Rb3K2AgBr6 (space group C2/m)
functional: r2SCAN+rVV10
electric field gradient Vzz at K: 0.89 ×10²¹ V/m²
asymmetry parameter of the electric field gradient at K: 0.06
absolute value of the nuclear quadrupole coupling constant of potassium: 1.30 MHz
position of the highest-frequency peak in the potassium NQR spectrum: 0.649 MHz
electric field gradient Vzz at Ag: 0.38 ×10²¹ V/m²
asymmetry parameter of the electric field gradient at Ag: 0.82

C₈H₇BrO₂ (space group #4)
functional: r2SCAN+rVV10
electric field gradient Vzz at Br: 72.6 ×10²¹ V/m²
asymmetry parameter of the electric field gradient at Br: 0.10
absolute value of the nuclear quadrupole coupling constant of bromine: 542 MHz
position of the highest-frequency peak in the bromine NQR spectrum: 271 MHz

Cu1 H4 La1 (space group #11)
functional: r²SCAN
electric field gradient Vzz at La: -1.84 ×10²¹ V/m²
asymmetry parameter of the electric field gradient at La: 0.87
absolute value of the nuclear quadrupole coupling constant of lanthanum: 9.18 MHz
position of the highest-frequency peak in the lanthanum NQR spectrum: 1.81 MHz
electric field gradient Vzz at Cu: 2.64 ×10²¹ V/m²
asymmetry parameter of the electric field gradient at Cu: 0.46

Nb4 Ta1 W4 (space group #139)
functional: r²SCAN
electric field gradient Vzz at Ta: -0.92 ×10²¹ V/m²
asymmetry parameter of the electric field gradient at Ta: 0.00
absolute value of the nuclear quadrupole coupling constant of tantalum: 70.2 MHz
position of the highest-frequency peak in the tantalum NQR spectrum: 15.1 MHz
electric field gradient Vzz at Nb: -1.11 ×10²¹ V/m²
asymmetry parameter of the electric field gradient at Nb: 0.21